the reaction CH3CH(CH3)OH* → CH3CH(CH2)OH* + H* on Ru(0001) precovered with 1.3 PhEt per nm² (1.59 nm² cell, PhEt: ethylbenzene) was studied in optB88-vdW//rev-vdW-DF2 (remark: the same calculation in rev-vdW-DF2 missed its lab check on clean surfaces' barriers; the clean surface's cell may differ in width), where its energy of the transition state less that on the clean surface, both relative to the gas equals 0.22 eV.
Within r2SCAN, S substituted at Al sites of the NiAl(110)/wurtzite AlN(000-1) coincidence interface, N-terminated on the AlN side (Al replaced by a solute atom 1.8 Å from the interface, coverage one solute per 0.93 nm², 8 and 11 surface cells matched, relative rotation 12.4°, AlN strained 3.7% and -2.7%) (remark: not checked against measurements; an idealized interface, with no sites tried inside the AlN; the solute relaxes over 1 Å off that site) is found to have a segregation energy from a substitutional site in bulk NiAl (negative if bound) of -1.33 eV.
The etch step (*O)SiF3 + F(g) → *O• + SiF4(g) (F• breaking the last Si-O back bond, from the Si side; once the site has reacted with 1 HF) on F-covered α-quartz SiO2(0001) at 9.7 F nm⁻² (lateral cell area of 1.44 nm²) was studied in HSE06-D3(BJ)//r²SCAN+rVV10 with a CCSD(T) cluster correction (remark: not checked against measurements), where its adsorption energy before reaction (negative if bound) equals 0.04 eV, its reaction energy (from the separated reactants to the separated products) equals -0.45 eV, its reaction energy (from the separated reactants to the adsorbed products, before desorption) equals -0.82 eV and its desorption energy of the gaseous product equals 0.38 eV.
single Nb atom on free-standing ML h-BN with an N-rich 5-7 tilt grain boundary (N-N bonds, misorientation 21.8°) (at its most stable site) was studied in r²SCAN+rVV10, where its height above the sheet's mid-plane equals -1.28 Å, its Bader charge of Nb equals 1.68 e, its Hirshfeld moment of Nb equals 0.92 μB, its net spin moment equals 1 μB, its shortest Nb-N distance equals 1.95 Å and its shortest Nb-B distance equals 2.20 Å.
Within r²SCAN+rVV10, the etch step (*Ge)2(*SiH)Ge• + HCl(g) → (*Ge)2(*SiH)GeCl + H(g) (the dangling bond taking Cl from HCl) on (2×1) Si0.5Ge0.5(100) with one hydrogen atom chemisorbed on each atom of the surface dimers (periodic slab with a lateral area of 1.22 nm²) (remark: this method missed its lab check on barriers; one random arrangement of the alloy; semilocal DFT tends to lower or remove radicals' barriers) is found to have an activation barrier (from the adsorbed state) of 1.02 eV, a transition-state energy (relative to the separated reactants) of 0.80 eV, a reverse barrier (from the adsorbed products) of 0.05 eV and an overall barrier (largest rise from any state to a later one, desorption included) of 1.02 eV.
Within r²SCAN molecular dynamics, the recoil ejection of H from the surface of initially bare Si(100), with buckled dimers (p(2×2)), then modified (added HCl: 5.1 per nm²) (kick along the outward normal to the H atom, which has 1 H-Si bond to the surface and lies 0.81 Å below the highest atom, 1.18 nm² cell at 0 K, one trajectory after a recoil of 3.906 eV) is found to have a kinetic energy of the H along the normal (at 83.64 fs) of 0.12 eV.
the aqueous conversion of [Cd(C6H6O7)(H2O)3] (distorted octahedral, singlet, ligand bound by 1 alcohol OH and 2 carboxyl O, protonated at carboxyl O and coordinated alcohol O) to [Cd(C6H6O7)(H2O)4] (octahedral, singlet, ligand bound by 2 carboxyl O, protonated at alcohol O and carboxyl O) (balanced by liquid water; ligand, in any protonation state: citrate) was studied in LC-ωPBE-D3(BJ)/SMD//B3LYP-D4 with no outer waters (remark: not checked against measurements), where its standard Gibbs energy change at 25 °C equals 26.3 kJ/mol.
Within r²SCAN+rVV10, the reaction Ti-O + CH3OH → Ti-OCH3 + H-O of one molecule with one Ti-O bond in TiO2 glass (single 1.84 Å bond picked for low TS energy, attacked Ti 6-fold coordinated by O, leaving O 2-fold coordinated by Ti, bond angle at that O 101°) (remark: a learned potential made the glass; other bonds change too; includes a lasting rearrangement of the glass) is found to have a zero-point correction to the energy of the molecule beside the bond before it reacts (relative to the free gas and the empty glass) of 0.13 eV, a zero-point correction to the transition-state energy (relative to the free gas and the empty glass) of 0.10 eV and a zero-point correction to the reaction energy (from the free gas and the empty glass) of 0.09 eV.
Within PBEsol on r²SCAN+rVV10 geometries, a periodic (111) heterostructure of alternating B1-phase MgO and BeO layers (period of 4 + 2 cation planes, relaxed to zero stress, P21/m, pseudocubic frame with a ≤ b ≤ c) (remark: not checked against measurements) is found to have a mean Born effective charge of O along a of -1.93 e, a mean Born effective charge of O along b of -1.93 e and a mean Born effective charge of O along c of -1.84 e.
the abstraction MoO2F2(g) + SiCl3(g) → MoO2F(g) + SiCl3F(g) was studied in transition-state theory with Eckart tunneling on PBE0-D3(BJ)//ωB97X-D3(BJ) (remark: not checked against measurements; overstated, as the saddle lies below the reactants), where its log10 of the rate constant in cm³ molecule⁻¹ s⁻¹ (100 °C, high-pressure limit) equals -15.9, its log10 of the rate constant in cm³ molecule⁻¹ s⁻¹ (200 °C, high-pressure limit) equals -15.8, its log10 of the rate constant in cm³ molecule⁻¹ s⁻¹ (300 °C, high-pressure limit) equals -15.7 and its log10 of the rate constant in cm³ molecule⁻¹ s⁻¹ (400 °C, high-pressure limit) equals -15.6.
Within rev-vdW-DF2, the transition state for F penetration into the Pd(111) surface (1.7 F per nm², connecting the most stable surface site and the most stable site between 2.15 and 4.3 Å deep) (remark: the saddle leads to a state with a displaced host atom) is found to have a vibrational frequency of F in the fixed host (lower of two modes across the path) of 284 cm⁻¹ and a vibrational frequency of F in the fixed host (higher of two modes across the path) of 398 cm⁻¹.
Be on Al's site in alpha-Al2O3 in R-3c (net spin 3 μB at charge +2 and 2 μB at charge +1) was studied in HISS (remark: the spin is unsure; such values missed their lab check), where its vertical emission energy if radiative (electron capture at charge +2) equals 7.02 eV and its vertical photoionization energy (hole release from charge +2) equals 2.42 eV.
Within DD-PBE0 on HSE06 geometries, carbon incorporated on the oxygen sublattice complexed with a copper interstitial defect in m-HfO2 (charge 0, spin 1/2, on the O site with 4 Hf at a mean 2.20 Å, about C1 symmetry, nucleus: Hf with 6 O at 2.04 to 2.25 Å and 1 C at 2.33 Å, 2.33 Å from the atom with the most spin) is found to have a net spin on the atom (in its Voronoi cell) of 0.076 electrons.
Within harmonic transition-state theory on rev-vdW-DF2, SiH3Cl* dissociation into SiH2Cl* and H* on the Si-terminated (112) surface of tetragonal WSi2 with 8.0 preadsorbed Cl atoms per nm² (simulation cell of 1.24 nm² in the surface plane) (remark: this method missed its lab check on clean surfaces' barriers; the surface itself rearranges; the layer rearranges into a lower form than its reference; the layer rearranges into a higher form than its reference, and a lower one may exist; the layer has a lower arrangement that the search missed; may include a further rebuilding of the surface) is found to have a log10 of the backward rate constant in s⁻¹ (300 °C, per site at unit coverages) of 2.1.
Within r²SCAN+rVV10, the reaction Si-O + H2S → Si-SH + H-O of one molecule with one Si-O bond in amorphous HfSiO4 (at one 1.63 Å bond picked for a low transition state, with the attacked Si bonded to 4 O, and the leaving O to 1 Si and 1 Hf at an angle of 121° to the bond) (remark: a learned potential made the glass; other bonds change too; the highest of 2 saddles; rough, as the saddle's unstable mode wasn't resolved) is found to have a zero-point correction to the transition-state energy (relative to the free gas and the empty glass) of 0.12 eV.
Mn on the Si site at the (111) twin boundary in MnP-type NiSi (A = 1.14 nm² per solute) was studied in RPBE (remark: not checked against measurements; the cut leaves faces that lie above the crystal's plain ones), where its Rice-Wang change in the work of separation per solute atom (negative if embrittling) (solute at its most stable site on either fracture surface) equals -0.69 eV.
cubic SiC in F-43m (fully relaxed (001)[100] shear deformation) was studied in r2SCAN (remark: this method missed its lab check; the crystal gives way abruptly), where its ideal shear strength (first peak of the true stress) equals 67.6 GPa.
Within r²SCAN with half a core hole, an O atom (neighbours Ga at 1.91 Å (which has 4 O), Ga at 1.92 Å (5 O), In at 2.18 Å (6 O); 3.41 Å from the defect) at an O vacancy (charge +2; the missing O was bonded to 4 In; nearest metals In at 2.0 Å, In at 2.2 Å, In at 2.5 Å, Ga at 3.2 Å and In at 3.5 Å) in amorphous In-Ga oxide (In:Ga = 1:2) (remark: such values missed their lab check; a learned potential made the glass; includes a lasting rearrangement of the glass) is found to have a shift of the onset of the O K-edge absorption (relative to the same atom without the defect) of -0.33 eV and a shift of the centroid of the O K-edge absorption (relative to the same atom without the defect) of -0.34 eV.
Within TASK, O_i near the SiO2/GaN(1-100) interface (0.5 Å into the amorphous SiO2 from interface 1, bonded to 2 Si at charge 0) (remark: one site in one model; shallow levels aren't counted; the defect moves or rebonds away from this site) is found to have a stable charge across the gap of GaN of 0.00 e.
Within RPBE//rev-vdW-DF2, the reaction Sc(Me-amd)Cp2(g) + 27/5 Al(CH3CH(CH2)CH3)3(g) → Al3Sc(s) + 12/5 AlCp(g) + 81/5 CH3C(CH2)CH3(g) + 2 HCN(g) + 53/5 H2(g) (Me-amd: N,N'-dimethylacetamidinate) (remark: this method missed its lab check, putting depositions too far uphill) is found to have an electronic reaction energy of 14.33 eV, a reaction free energy with each gas at 1 bar (200 °C) of -5.95 eV, a reaction free energy with each gas at 1 bar (300 °C) of -9.52 eV and a reaction free energy with each gas at 1 bar (400 °C) of -13.10 eV.
an O vacancy near the interface of HfO2 on Ge(001) (3.5 Å into the amorphous HfO2 from interface 2, the lower (001) face of Ge against HfO2, at a site bonded to 3 Hf, Fermi level at the VBM of Ge, against O2 molecules) was studied in r2SCAN (remark: one site in one model; a lower structure may be missing; not checked against measurements), where its formation energy (charge +2) equals 2.90 eV.
Within r2SCAN, Be_i at the 90° B-core Shockley partial in cubic BAs in F-43m (Burgers vector 1/6⟨112⟩, line along ⟨110⟩, glide plane (111), core structure: glide set, with the double-period reconstruction, one defect per 13.5 Å of line) (remark: not checked against measurements) is found to have a transition level above the bulk valence band (+2/+1, in the bulk) of 0.86 eV and a transition level above the bulk valence band (+1/0, in the bulk) of 1.22 eV.
Within ωB97M-V//r²SCAN+rVV10, the reaction AsH2C(CH3)3(g) → AsHC(CH3)3* + H* (dissociative adsorption; AsHC(CH3)3 goes to the In atom and H to the As atom) at two bonded surface atoms (bare In and bare As) on clean InAs(110) surface (1.57 nm² slab cell) (remark: not checked against measurements) is found to have an adsorption energy before reaction (negative if bound) of -1.00 eV and a reaction energy (from the separated reactants to the product) of -0.87 eV.
Cu on Ga's site in alpha-Ga2O3 in R-3c (neutral, 2 unpaired electrons, 1e20 defects/cm³, averaged over directions) was studied in PBEsol (partly with r²SCAN force constants) + T-matrix and Boltzmann transport (remark: the same calculation in r2SCAN missed its lab check; leaves out scattering by the defect's spin or reorientation), where its reduction of the lattice thermal conductivity at 300 K equals 1.5 % and its added thermal resistivity at 300 K equals 1.0 m K/kW.